Simulation summary

[DFT-HSE06] NaHHfF6 (space group P1): θ_D^el = 195.7 K
[DFT-PBEsol] Zn2Ga3AlO8 (space group R-3m): θ_D^el = 595.1 K
[DFT-PBEsol] Sc3GaN4 (space group Cmmm): θ_D^el = 777.9 K
[DFT-PBEsol] Lu2C3N6 (space group C2/m): θ_D^el = 427.1 K